DFT results

r²SCAN+rVV10//rev-vdW-DF2 run on the reaction SiF2N(CH3)2* → N(CH3)2* + SiF2* on Ni/Si-terminated NiSi(111) (remark: the same calculation in rev-vdW-DF2 missed its lab check) finished: activation energy (E_a) relative to the adsorbed reactant state = 0.89 eV
RPBE//rev-vdW-DF2 run on the reaction SiCl4* → SiCl3* + Cl* on Si-terminated TiSi(210) (axes b < c < a) (remark: the reactant is unbound in this method, so this means little) finished: activation energy (E_a) relative to the adsorbed reactant state = 0.51 eV
rev-vdW-DF2 run on cyclo[C(CH2CH3)(SiCl)CHCHCHCH]* → cyclo[C(CH2CH3)(Si)CHCHCHCH]* + Cl* on Ni-terminated δ-Ni2Si(100) (axes b < a < c) (remark: this method missed its lab check) finished: activation energy (E_a) relative to the adsorbed reactant state = 0.39 eV
r²SCAN+rVV10//rev-vdW-DF2 run on the reaction CHNH2* → CHNH* + H* on Co/Si-terminated CoSi(100) (remark: the same calculation in rev-vdW-DF2 missed its lab check; the slab's lower magnetic state isn't used) finished: activation energy (E_a) relative to the adsorbed reactant state = 1.20 eV
r²SCAN+rVV10//rev-vdW-DF2 run on loss of one I atom from adsorbed SiICH3 to the surface, forming SiCH3* and I*, on Si-terminated MoSi2(112) in the tetragonal phase (remark: the same calculation in rev-vdW-DF2 missed its lab check; the saddle is mainly another motion than the bond's breaking) finished: activation energy (E_a) relative to the adsorbed reactant state = 0.18 eV
r²SCAN+rVV10//rev-vdW-DF2 run on the reaction TaNCl* → TaCl* + N* on N-terminated ε-TaN(10-11) (remark: the same calculation in rev-vdW-DF2 missed its lab check; the saddle has no imaginary mode on a rigid slab) finished: activation energy (E_a) relative to the adsorbed reactant state = 1.51 eV
RPBE//rev-vdW-DF2 run on the reaction CHNH2* → CNH2* + H* on Si-terminated C54-TiSi2(111) finished: activation energy (E_a) relative to the adsorbed reactant state = 0.81 eV
RPBE//rev-vdW-DF2 run on the reaction Si(CH3)(OCH(CH2N(CH3)2)(CH3))* → dmap* + SiCH3* on Cu(111), dmap: 1-dimethylamino-2-propoxide finished: activation energy (E_a) relative to the adsorbed reactant state = 1.40 eV
optB88-vdW//rev-vdW-DF2 run on SiI2N(CH3)2_ads → SiIN(CH3)2_ads + I_ads on silicon-terminated NbSi2(10-12) (remark: the same calculation in rev-vdW-DF2 missed its lab check) finished: activation energy (E_a) relative to the adsorbed reactant state = 0.25 eV
optB88-vdW//rev-vdW-DF2 run on the reaction CHNH2* → NH2* + CH* on W(110) (remark: the same calculation in rev-vdW-DF2 missed its lab check) finished: activation energy (E_a) relative to the adsorbed reactant state = 0.44 eV
r²SCAN+rVV10//rev-vdW-DF2 run on SiCl2OH_ads → SiClOH_ads + Cl_ads on silicon-terminated Mo3Si(110) (remark: the same calculation in rev-vdW-DF2 missed its lab check) finished: activation energy (E_a) relative to the adsorbed reactant state = 0.26 eV
optB88-vdW//rev-vdW-DF2 run on reaction Zr(CH3NCH2)(N(CH3)2)* → Zr(N(CH3)2)* + CH3NCH2* on Si-terminated ZrSi2(021) (axes c < a < b) (remark: the same calculation in rev-vdW-DF2 missed its lab check; the saddle has no imaginary mode on a rigid slab) finished: activation energy (E_a) relative to the adsorbed reactant state = 1.07 eV
optB88-vdW//rev-vdW-DF2 run on reaction Al(CH3CH(CH2)CH3)2(CH3)* → Al(CH3CH(CH2)CH3)2* + CH3* on Al-terminated γ-TiAl(110) (remark: the same calculation in rev-vdW-DF2 missed its lab check) finished: activation energy (E_a) relative to the adsorbed reactant state = 0.02 eV, E_TS − E(gas-phase reactant) = -1.21 eV
r²SCAN+rVV10//rev-vdW-DF2 run on the reaction CHCHCHCHCH* → CHCHCH* + C2H2* on Si-terminated CoSi2(111) (remark: the same calculation in rev-vdW-DF2 missed its lab check) finished: activation energy (E_a) relative to the adsorbed reactant state = 0.85 eV
r²SCAN+rVV10//rev-vdW-DF2 run on the reaction CH3NC* → CH3N* + C* on Al-terminated RuAl(100) (remark: the same calculation in rev-vdW-DF2 missed its lab check) finished: activation energy (E_a) relative to the adsorbed reactant state = 1.34 eV
rev-vdW-DF2 run on reaction Al(CH3)2Cl* → Al(CH3)2* + Cl* on Al-terminated θ-CuAl2(001) precovered with 2.2 acac per nm², 1.83 nm² cell, acac: acetylacetonate (remark: this method missed its lab check on clean surfaces' barriers; the surface itself rearranges; the layer has a lower arrangement that the search missed; the saddle has no imaginary mode on a rigid slab) finished: activation energy (E_a) relative to the adsorbed reactant state = 0.78 eV
rev-vdW-DF2 run on CH3C* dissociation into CH3* and C* on the Al/Ir-terminated IrAl(110) surface (remark: this method missed its lab check) finished: activation energy (E_a) relative to the adsorbed reactant state = 2.05 eV
r²SCAN+rVV10//rev-vdW-DF2 run on CNC(CH2)NC(a) → CH2CNC(a) + CN(a) on oxygen-precovered ruthenium (0001) at 9.8 O nm⁻², A = 1.02 nm² (remark: the same calculation in rev-vdW-DF2 missed its lab check on clean surfaces' barriers) finished: activation energy (E_a) relative to the adsorbed reactant state = 1.28 eV, transition-state energy relative to the separately adsorbed products = 0.50 eV, ΔE_a,app (covered − clean), with gas-phase reference states = 2.02 eV
rev-vdW-DF2 run on the reaction IrH(PF3)* → Ir(PF3)* + H* on Ir(111) (remark: this method missed its lab check) finished: activation energy (E_a) relative to the adsorbed reactant state = 0.31 eV
r²SCAN+rVV10//rev-vdW-DF2 run on scission of surface-bound Al(C2H5)Br into surface-bound AlBr and C2H5 on the Al/Sc termination of Al3Sc(111) (remark: the same calculation in rev-vdW-DF2 missed its lab check) finished: activation energy (E_a) relative to the adsorbed reactant state = 1.06 eV
optB88-vdW//rev-vdW-DF2 run on surface reaction SiHN(C(CH3)(NCH3))(CH3)(ads) → Me-amd(ads) + SiH(ads) on RuSi(110) (CsCl structure type, Ru/Si termination), Me-amd: N,N'-dimethylacetamidinate (remark: the same calculation in rev-vdW-DF2 missed its lab check) finished: activation energy (E_a) relative to the adsorbed reactant state = 0.55 eV
r²SCAN+rVV10//rev-vdW-DF2 run on the reaction BOC(CH3)(CHC(CH3)(O))* → acac* + B* on Ni(111), acac: acetylacetonate (remark: the same calculation in rev-vdW-DF2 missed its lab check) finished: activation energy (E_a) relative to the adsorbed reactant state = 1.66 eV
r²SCAN+rVV10//rev-vdW-DF2 run on reaction C2H2* → 2 CH* on Si-terminated MnP-type RhSi(011) (axes b < a < c) (remark: the same calculation in rev-vdW-DF2 missed its lab check) finished: activation energy (E_a) relative to the adsorbed reactant state = 2.60 eV, E_TS − E(gas-phase reactant) = 0.20 eV
r²SCAN+rVV10//rev-vdW-DF2 run on IrH(PF3)4* -> Ir(PF3)4* + H* on IrSi(011) with Si termination, in the b < a < c setting (remark: the same calculation in rev-vdW-DF2 missed its lab check; the barrier may be too low, as DFT didn't follow the whole path) finished: activation energy (E_a) relative to the adsorbed reactant state = 0.21 eV, E_TS − E(gas-phase reactant) = -1.04 eV